free pair of neutral indium and gold atoms, energy: CM frame, scattering: classical, potential: repulsive part, state: lowest found by scalar-relativistic ωB97M-V (remark: not checked against measurements) => diffusion cross-section Q⁽¹⁾ at E = 100 eV 5.78 Å², diffusion cross-section Q⁽¹⁾ at E = 300 eV 3.79 Å², diffusion cross-section Q⁽¹⁾ at E = 1000 eV 2.17 Å², diffusion cross-section Q⁽¹⁾ at E = 3000 eV 1.22 Å²